Computed values

## amorphous In-Ga-Zn oxide (In:Ga:Zn = 1:3:6), O vacancy holding one H (charge 0; as H on metal; the missing O was bonded to 2 Ga and 1 Zn; nearest metals Ga at 1.8 Å, Zn at 2.0 Å, Ga at 2.4 Å, Zn at 2.5 Å and Zn at 3.1 Å)
DFT (r2SCAN) results
remark: not checked against measurements; a learned potential made the glass; it may ionize in a larger cell; this form is never the stable one in HSE06
standard deviation of the whole ESR pattern from In, Ga and H hyperfine splittings: 41.1 mT
standard deviation of the whole ESR pattern from In, Ga and H hyperfine splittings (without the nucleus that adds most): 3.7 mT
participation ratio of the spin (as a share of a cell of about 150 atoms): 0.055

## β-Si3N4 (P63/m), Au on Si's site, charge 0, spin 1/2, about C1 symmetry, nucleus: N with 2 Si at 1.69 Å and 1 Au at 2.14 Å, with the most spin
r2SCAN on HSE06 geometries results
remark: the ground state is unsure; in a test radical the isotropic part was over 25% off the all-electron value
isotropic ¹⁴N hyperfine coupling a: 47.9 MHz
axial ¹⁴N hyperfine coupling b (A∥ = a + 2b): 16.8 MHz

## α-Al2O3 (R-3c), interstitial Cu
DD-RSH-CAM results
remark: a lower state may be missing; the carriers may be the host's own; this method missed its lab check on levels
zero phonon line (electron capture at charge +2): 5.11 eV
relaxation energy (electron capture at charge +2): 1.58 eV
mean phonon energy (electron capture at charge +2): 90 meV
lower bound on the Huang Rhys factor (electron capture at charge +2): 17.5
classical barrier to nonradiative capture (electron capture at charge +2): 1.99 eV
emission peak if radiative (electron capture at charge +2): 3.54 eV

## GaN, Ti_i center, charge +3, spin 1/2, about Cs symmetry, nucleus: Ga with 4 N at 1.94 to 2.00 Å, 3.64 Å from the atom with the most spin, mean of 2 alike
hybrid DFT (HSE06) results
remark: the isotropic part lacks core polarization
principal ⁶⁹Ga hyperfine value (smallest in size): 9.36 MHz
principal ⁶⁹Ga hyperfine value (middle in size): 9.71 MHz
principal ⁶⁹Ga hyperfine value (largest in size): 12.3 MHz

## surface reaction H2O(ads) + I(ads) → HI(ads) + OH(ads) on Al/Ni-terminated NiAl(110)
harmonic transition-state theory on rev-vdW-DF2 results
remark: this method missed its lab check on barriers
log10 of the forward rate constant in s⁻¹ (200 °C, per site at unit coverages): 0.8
log10 of the forward rate constant in s⁻¹ (300 °C, per site at unit coverages): 2.7
log10 of the forward rate constant in s⁻¹ (400 °C, per site at unit coverages): 4.1
log10 of the backward rate constant in s⁻¹ (300 °C, per site at unit coverages): 10.0

## the reaction IrCl(CO)3* + O* → IrCl(CO)2* + CO2* on Ir(111)
harmonic transition-state theory on rev-vdW-DF2 results
remark: this method missed its lab check on barriers; the saddle is only one stage's, and another may be higher; DFT didn't follow the whole path
log10 of the forward rate constant in s⁻¹ (200 °C, per site at unit coverages): 0.1
log10 of the forward rate constant in s⁻¹ (300 °C, per site at unit coverages): 2.3
log10 of the forward rate constant in s⁻¹ (400 °C, per site at unit coverages): 3.8
log10 of the backward rate constant in s⁻¹ (300 °C, per site at unit coverages): 2.2

## cleavage of the Ge–Si bond by aqueous F⁻ in the GeH(OH)2-SiH3 cluster model of SiGe, 3 further explicit waters, etchant at 1 mol/L, associative path
DLPNO-CCSD(T)/CBS//B3LYP-D4 plus ωB97M-V/SMD solvation results
remark: this method missed its lab check; ωB97M-V's barriers for Ge and SiGe are far above those from measured etch rates
Gibbs energy barrier at 25 °C (largest rise from the reactants or any minimum reached first): 143.1 kJ/mol
log10 of the Eyring rate per bond in s⁻¹ (25 °C, 1 mol/L of etchant): -12.3

## Ru(0001) (clean surface), surface Ru atom (bonded to 9 Ru, and to O of the adsorbate; level with the adsorbate-free surface's top heavy atom) beside intact adsorbed MeCHO, coverage 0.99 per nm²
r2SCAN ΔSCF on r2SCAN+rVV10 geometries results
remark: at best metastable, as a reacted form is lower
core-level Ru 3d5/2 binding energy (from the Fermi level, calibrated to one measured line): 279.82 eV
core-level Ru 3d5/2 binding-energy shift (relative to the substrate's own line): -0.18 eV
initial-state part of the Ru 3d5/2 shift (relative to the substrate's own line): -0.11 eV
final-state (screening) part of the Ru 3d5/2 shift (relative to the substrate's own line): -0.07 eV

## amorphous In-Zn-O with In:Zn = 1:1, O atom (bonded to 3 In and 1 Zn; 3.63 Å from the defect) at interstitial H (charge +1; as a hydroxyl; nearest metals Zn at 2.3 Å, Zn at 2.5 Å, In at 2.7 Å, Zn at 2.7 Å and In at 2.9 Å)
HSE06 on r2SCAN geometries results
remark: such values missed their lab check; a learned potential made the glass; includes a lasting rearrangement of the glass
quadrupole coupling C_Q of ¹⁷O: 2.67 MHz

## the gas-phase reaction SnMe3Br → SnMe2Br + Me
a collision-limit estimate on CCSD(T)//PBE0-D3(BJ) results
remark: not checked against measurements
log10 of an upper bound on the high-pressure rate constant in s⁻¹ (200 °C): -13.3
log10 of an upper bound on the high-pressure rate constant in s⁻¹ (300 °C): -7.7
log10 of an upper bound on the high-pressure rate constant in s⁻¹ (400 °C): -3.8

## AlMe2(OiPr) adsorbed on bare Si0.5Ge0.5(100), with buckled dimers (p(2×2)), coverage 0.82 per nm², intact
HSE06-D3//r2SCAN+rVV10 results
remark: the same calculation in r2SCAN+rVV10 missed its lab check; one random arrangement of the alloy; counts from the monomer, though the vapour can be largely dimers; at best metastable, as a reacted form is lower in r2SCAN+rVV10
adsorption energy (negative if bound): -2.73 eV

## ordered Hf0.5Zr0.5O2 (Cmmm, #65), Gd_Hf center, in the growth that favours it most, with chemical potentials relative to the elements of -7.92 eV for Gd and -9.21 eV for Hf
r2SCAN with HSE06 band edges + a polaron self-interaction correction results
remark: the host itself is unstable; the chemical potentials are unsure; the guest's 4f shell is frozen; not checked against measurements
formation energy with Fermi level at valence band top (charge 0): 2.13 eV

## W(110) (clean surface), reacted trisilylamine (split into H8NSi3 (on W) and H (on W)), coverage 0.88 per nm²
r2SCAN on r2SCAN+rVV10 geometries results
remark: other products may be lower
work function with the adsorbate: 4.56 eV

## zirconium-alloyed rutile TiO2 containing 1 Zr in place of Ti per 8 formula units, stress-free, space group C2/m, the ideal rutile cell's axes a ≤ b, single domain at 0 K and fixed strain
r2SCAN+rVV10 with PBEsol's Born charges and ε∞ results
remark: this method missed its lab check; undoped rutile TiO2 comes out much too soft
permittivity between fields of ±1 MV/cm (along c): 213
polarization induced by 1 MV/cm (along c): 18.75 μC/cm²
energy density stored at 1 MV/cm (along c): 8.71 J/cm³

## Ta (Im-3m), Y on Ta's site
r2SCAN + defect scattering theory results
residual resistivity in the dilute limit: 4.23 μΩ cm per at.%

## SiClI3_ads → SiClI2_ads + I_ads on silicon-terminated Mo3Si(110)
r2SCAN+rVV10//rev-vdW-DF2 results
remark: not checked against measurements
reaction energy (each species adsorbed separately): -0.56 eV